Simulation summary

orthorhombic Co$_{2}$CuMo$_{4}$Ni [Pmm2, orthorhombic], 2 + 2 superlattice by r2SCAN → average distance between Cu and its 12 nearest neighbours 2.634 Å